DFT results

- amorphous SiO2 film surface with an areal OH density of 4.1/nm², reaction C2H6ClSi* + H2 → C2H7ClSi + H* at a full inhibitor layer of dichlorodimethylsilane (bound by SiMe2Cl2 + H* → SiC2H6Cl* + HCl; 2.8 per nm²), cell footprint 1.45 nm²: r2SCAN+rVV10 (remark: one patch of a glass that a learned potential made; the slab has a lower form) interatomic distance across the newly formed H–O bond in the relaxed product 0.97 Å
- TiN(111), with a full layer of O in the places of the next N, and H on one O in three, carrying the product of O-H* + CoCp(CO)2 → O-Co(CO)2* + CpH, reaction Co(CO)2* + H2 → CoH(CO)2* + H* (with that H on an atom that held the fragment), cell footprint 0.93 nm²: r2SCAN+rVV10 (remark: the precursor's own reaction is doubtful) interatomic distance across the newly formed H–O bond in the relaxed product 1.04 Å, interatomic distance across the newly formed Co–H bond in the relaxed product 1.59 Å